Computed values

When ordered In₀.₅Ga₀.₅S (No. 160) is calculated with r²SCAN+D4, the effective mass of electrons is 0.18 m_e.